HSE predicts that a neutral vacancy on the Se sublattice (next to 3 W) in orthorhombic W3MoSe6Te2 in Imm2 (24-atom simulation cell, with respect to the elemental phases) (remark: doubtful: it includes the strain energy of another functional's geometry) has a defect formation energy of 3.21 eV.
r²SCAN predicts that Si incorporated on the P sublattice in trigonal GaAlPAs in P3m1 (site fraction 1/9) has a cell parameter a of 3.934 Å, a cell length c of 6.481 Å, a mean dopant-site bond length (CN = 4) of 2.399 Å and a ΔV/V (per-atom volumes) of 0.650 %.